Calculated properties

PBE+D3(BJ) run on SrAgAs (space group P63/mmc), (11-20) surface, 8.9 Å film finished: ionization potential (IP) = 3.6 eV
PBE+D4 run on K5Ba2Sb3 (space group I4/mmm) finished: calculated E_gap = 0.6 eV